compound; symmetry; method; result
monoclinic Cl4NaTlZn; P21/m; r²SCAN+rVV10; "electric field gradient Vzz at Na -0.49 ×10²¹ V/m²; η of the EFG at Na 0.61; magnitude of e²qQ/h at the Na site 1.22 MHz; highest nuclear quadrupole resonance frequency of sodium 0.648 MHz; electric field gradient Vzz at Tl -6.65 ×10²¹ V/m²; η of the EFG at Tl 0.01"
monoclinic Al2CrGaS6; C2/c; DFT (r2SCAN); "electric field gradient Vzz at Ga -5.15 ×10²¹ V/m²; η of the EFG at Ga 0.04; magnitude of e²qQ/h at the Ga site 21.3 MHz; highest nuclear quadrupole resonance frequency of gallium 10.6 MHz; electric field gradient Vzz at Al 1.03 ×10²¹ V/m²; η of the EFG at Al 0.85"
orthorhombic Rb3Se2Te2V; Fmm2; r²SCAN+rVV10; "electric field gradient Vzz at Se -3.22 ×10²¹ V/m²; η of the EFG at Se 0.24"
orthorhombic MnRbS3U; Cmcm; r²SCAN+rVV10; "electric field gradient Vzz at Rb 2.15 ×10²¹ V/m²; η of the EFG at Rb 0.41; magnitude of e²qQ/h at the Rb site 6.93 MHz; highest nuclear quadrupole resonance frequency of rubidium 3.56 MHz; electric field gradient Vzz at Mn -5.04 ×10²¹ V/m²; η of the EFG at Mn 0.16"
orthorhombic BaIn4Sn2; Cmmm; DFT (r2SCAN); "electric field gradient Vzz at Ba 3.81 ×10²¹ V/m²; η of the EFG at Ba 0.63; magnitude of e²qQ/h at the Ba site 21.7 MHz; highest nuclear quadrupole resonance frequency of barium 11.6 MHz; electric field gradient Vzz at Sn 5.48 ×10²¹ V/m²; η of the EFG at Sn 0.59"
monoclinic AlLa6Se5; C2/m; r²SCAN+rVV10; "electric field gradient Vzz at Al 0.16 ×10²¹ V/m²; η of the EFG at Al 0.12; magnitude of e²qQ/h at the Al site 0.560 MHz; highest nuclear quadrupole resonance frequency of aluminum 0.167 MHz"
monoclinic Au2Ba2Ga; C2/m; DFT (r2SCAN); "electric field gradient Vzz at Ga 4.88 ×10²¹ V/m²; η of the EFG at Ga 0.78; magnitude of e²qQ/h at the Ga site 20.2 MHz; highest nuclear quadrupole resonance frequency of gallium 11.1 MHz"
monoclinic NP2PtSr6; P21/c; r²SCAN+rVV10; "electric field gradient Vzz at P 1.90 ×10²¹ V/m²; η of the EFG at P 0.94; electric field gradient Vzz at N 1.40 ×10²¹ V/m²; η of the EFG at N 0.98; magnitude of e²qQ/h at the N site 0.692 MHz; highest nuclear quadrupole resonance frequency of nitrogen 0.687 MHz"